First-principles data

Within rev-vdW-DF2, the band of the torsion of OH bonded to Si (one mode per cell) at the reacting site after the step O-Ru(C5H5)* + H2O + H2O → O-Ru(OH)* + CpH + H2O (earlier: RuCp2 binds at O-H and loses Cp as CpH) on low-cristobalite SiO₂(101) (single-silanol coverage: 4.9 nm⁻²) (1.6 nm² per periodic cell) (remark: such values missed their lab check in r2SCAN+rVV10; the product may have lower forms) is found to have a harmonic wavenumber of 802 cm-1.